DFT results

crystal	space group	system	functional	result
TiPdSi2	P21/m	(010) surface, 7.0 Å film	PBEsol	average nearest-neighbor distance 2.417 Å; distance between the top and bottom atomic planes of the slab 5.656 Å; smallest interatomic separation 2.320 Å
SSbScTe2	R3m, No. 160	ultrathin sheet, 3L	PBE+D3(BJ)	average nearest-neighbor distance 2.823 Å; vertical distance between the top and bottom atoms 26.14 Å; mean spacing of neighbouring layers 9.670 Å
GeSiTi	P2/c, No. 13	(001) surface, 6.3 Å thick	PBEsol	average nearest-neighbor distance 2.458 Å; distance between the top and bottom atomic planes of the slab 6.104 Å; smallest interatomic separation 2.347 Å
OSTi2	Imm2, No. 44	(010) surface, 9.2 Å thick	PBEsol	average nearest-neighbor distance 2.122 Å; distance between the top and bottom atomic planes of the slab 7.510 Å; smallest interatomic separation 1.930 Å